We ran DD-RSH-CAM on a Si substitutional on P (SiP) in GaP and found that its d_min(Si–Ga), q = 0 is 2.35 Å and its displacement of Si from the lattice site in charge state 0 is 0.03 Å.